Simulation summary

Ba2Ge5Si3O18 [P-6], (10-10) surface by r²SCAN (remark: may be polar) → surface formation energy 1.39 J m-2
Pd4AuB [C2/m], (001) face by r²SCAN → surface formation energy 1.49 J m-2